Computed values

an O vacancy near the interface of SiO2 on the polar faces of Al0.25Ga0.75N, 1.4 Å into the amorphous SiO2 from interface 2, the N face, (000-1), of Al0.25Ga0.75N against SiO2, at a site bonded to 2 Si by HISS (remark: one site in one model; shallow levels aren't counted) => thermodynamically stable charge state for EF at the Al0.25Ga0.75N valence band maximum 2 e, stable charge q at the Al0.25Ga0.75N conduction-band edge Fermi level position 0.00 e
Ga-site vacancy close to the interface of Si3N4 on the polar Al0.25Ga0.75N faces, at 3.2 Å into Al0.25Ga0.75N off interface 1, the Al0.25Ga0.75N (0001) metal-polar face bordering Si3N4, with bonds to 4 N by TASK (remark: one site in one model; shallow levels aren't counted; the defect moves or rebonds away from this site; a broken-symmetry spin state) => thermodynamically stable charge state for EF at the Al0.25Ga0.75N valence band maximum 3 e, stable charge q at the Al0.25Ga0.75N conduction-band edge Fermi level position -3 e